First-principles data

- otherwise H-covered 4H-SiC(0001), reaction SiH3* + H* → SiH2* + H2(g) (elimination from an adsorbed fragment; the group's H leaves with the other site's H, and its Si atom bonds to that site) at two neighbouring top atoms (Si-SiH3 and Si-H), 0.98 nm² cell: HSE06-D3(BJ)//r2SCAN+rVV10 with a ωB97M-V cluster correction (remark: not checked against measurements) E_a 3.32 eV, back-reaction barrier from the surface-bound products 1.72 eV
- β-Si3N4(0001) with 6.0 NH2 and 6.0 NH per nm², reaction N-H* + AlMe2(OiPr) → N-AlMe(OiPr)* + CH4 (first ligand exchange), 1.50 nm² cell: RPBE//r2SCAN+rVV10 (remark: r2SCAN+rVV10 missed its lab check on barriers) E_a from the adsorbed state 1.16 eV, E_TS relative to separated reactants 0.75 eV, reverse barrier height with respect to the products in their adsorbed state 1.40 eV
- amorphous SiO2 surface with an OH density of 4.1 nm⁻², reaction O-H* + Ru(EtCp)(dmpd) → O-Ru(EtCp)* + Hdmpd (Ru(EtCp)(dmpd) = (2,4-dimethylpentadienyl)(ethylcyclopentadienyl)ruthenium), 1.45 nm² supercell: rev-vdW-DF2//r2SCAN+rVV10 (remark: r2SCAN+rVV10 missed its lab check on barriers; an approximate top, which may be no true saddle; one patch of a glass that a learned potential made; the slab has a lower form) activation barrier relative to the adsorbed state 0.62 eV, E_TS relative to the separated reactants -0.50 eV
- Si0.5Ge0.5(100) (2×1) reconstruction with one Cl on each atom of the dimers, etch step (*Ge)2GeCl2 + HCl(g) → (*Ge)GeCl3 + *GeH (HCl breaking the Ge-Ge back bond; once the site has reacted with 1 Cl2), at a site where one Ge atom starts bonded to Cl at 2.14, Cl at 2.25, Ge at 2.43, Ge at 2.53 Å, 1.22 nm² cell: HSE06-D3(BJ)//r2SCAN+rVV10 with a CCSD(T) cluster correction (remark: r2SCAN+rVV10 missed its lab check on barriers; includes the strain of a crowded layer; one random arrangement of the alloy) E_a from the adsorbed state 1.56 eV, transition state energy with respect to the separated reactants 1.32 eV, reverse barrier 1.99 eV